Y$_{2}$MnFeO$_{6}$ [P$\bar{6}$m2], at p = 16 GPa
functional: DFT-r2SCAN
remark: not the ground state
magnetization M: 0.87 μB/atom

TaWS2Se2 [P3m1], at 6 GPa
functional: PBE+D3(BJ)
V/N: 17.7 Å³/atom

AlBiO3 [R-3], +2.4% biaxial strain in the (0001) plane
functional: PBEsol+D3
remark: doubtful: it relaxed to a cell whose proportions differ from the given one's by over 8%
strain energy per atom: 6.757 meV per atom
average in-plane stress (σ$_{xx}$ + σ$_{yy}$)/2 (tensile > 0): 3.393 GPa

Zr$_{2}$TiMoSe$_{8}$ [P2/m]
functional: SCAN
remark: doubtful: it includes the strain energy of another functional's geometry
heat of formation: -1.10 eV per atom